Calculated properties

WP (No. 187), (11-20)-oriented surface, slab thickness = 11.3 Å / PBEsol / mean nearest-neighbor separation 2.424 angstrom / slab thickness between the outermost nuclei 10.04 angstrom / shortest nearest-neighbor distance 2.364 angstrom
BiYNa (No. 139), (100)-oriented surface, slab thickness = 9.6 Å / PBEsol / mean nearest-neighbor separation 3.132 angstrom / slab thickness between the outermost nuclei 7.559 angstrom / shortest nearest-neighbor distance 3.072 angstrom
Ni2Ta, slab cut parallel to the (110) plane, thickness ≈ 11 Å, Al substituted for the outermost Ni / PBE / mean nearest-neighbor separation 2.536 angstrom / geometric thickness (center to center of the outermost atoms) 10.38 angstrom / substituent–host NN distance in the slab 2.755 angstrom
GaIn4P5 (No. 160), (11-20)-oriented surface, slab thickness = 8.3 Å / PBE / mean nearest-neighbor separation 2.496 angstrom / slab thickness between the outermost nuclei 6.855 angstrom / shortest nearest-neighbor distance 2.344 angstrom
PtLi2 (No. 191), (11-20)-oriented surface, slab thickness = 12.5 Å / PBEsol / mean nearest-neighbor separation 2.453 angstrom / slab thickness between the outermost nuclei 10.54 angstrom / shortest nearest-neighbor distance 2.350 angstrom
ZrHfSe4 (No. 11), (010)-oriented surface, slab thickness = 5.9 Å / r2SCAN / mean nearest-neighbor separation 2.594 angstrom / slab thickness between the outermost nuclei 4.532 angstrom / shortest nearest-neighbor distance 2.543 angstrom
CoPd2Ni (Pmm2), (110) surface, 10.6 Å film / PBEsol / mean nearest-neighbor separation 2.474 angstrom / slab thickness between the outermost nuclei 8.657 angstrom / shortest nearest-neighbor distance 2.422 angstrom
SbAsP2 (No. 1), ultrathin sheet, 1L nanosheet / PBE+D3(BJ) / mean nearest-neighbor separation 2.424 angstrom / geometric thickness (center to center of the outermost atoms) 2.788 angstrom / lattice constant a 3.732 angstrom / unit-cell parameter b 4.169 angstrom
Cd2MgTe3 (No. 156), (11-20)-oriented surface, slab thickness = 7.0 Å / PBE / mean nearest-neighbor separation 2.789 angstrom / slab thickness between the outermost nuclei 5.045 angstrom / shortest nearest-neighbor distance 2.753 angstrom
MoWNb (No. 156), (11-20)-oriented surface, slab thickness = 9.0 Å / PBEsol / mean nearest-neighbor separation 2.665 angstrom / slab thickness between the outermost nuclei 6.775 angstrom / shortest nearest-neighbor distance 2.638 angstrom
ZnHgMgTe3 (No. 156), (11-20)-oriented surface, slab thickness = 6.7 Å / PBEsol / mean nearest-neighbor separation 2.674 angstrom / slab thickness between the outermost nuclei 5.028 angstrom / shortest nearest-neighbor distance 2.575 angstrom
Al3Cu2 (No. 71), (001)-oriented surface, slab thickness = 6.9 Å / PBEsol / mean nearest-neighbor separation 2.635 angstrom / slab thickness between the outermost nuclei 5.459 angstrom / shortest nearest-neighbor distance 2.626 angstrom